Computed values

PBEsol predicts that the (010) surface of Nb2WMo3 in Cmm2 (6.8 Å film) has a density of states within about 0.2 eV of the Fermi energy of 0.971 states/eV per atom.
rev-vdW-DF2 gives a (11-20)-oriented Ti3AlN4 surface in #156 (t_film = 8.0 Å) a density of states within about 0.2 eV of the Fermi energy of 0.395 states/eV per atom.
PBE predicts that a (110)-oriented Ni3Cu2Al5 surface in #123 (t_film = 4.1 Å) has a density of states within about 0.2 eV of the Fermi energy of 0.431 states/eV per atom.
LDA gives a (111)-oriented nickel surface in #225 (t_film = 8.1 Å) a density of states within about 0.2 eV of the Fermi energy of 1.905 states/eV per atom, a spin polarization near the Fermi level of -81.25 % and a highest spin moment of any atom of 0.652 μB.